First-principles data

Rb2LiPS4 [P42/nnm] | an estimate of Eu²⁺'s light (r2SCAN+U ΔSCF and a learned potential's force constants, scaled to measurement) | estimated photon energy of the 5d–4f luminescence of divalent europium: 2.13 eV